- Pt3Si (space group I4/mcm): PET-OMAD-S (machine-learned potential) ΔE_f -0.5 eV atom⁻¹; vs expt.: Pt3Si (phase not stated): formation enthalpy -211 kJ/mol (298 K)